DFT results

We ran DFT (LDA) on 3R-CuInO2 and found that its E_f is -1.34 eV atom⁻¹.
We ran rev-vdW-DF2 on Cs5P5Se12 in P-4, #81 and found that its E_f is -0.62 eV atom⁻¹.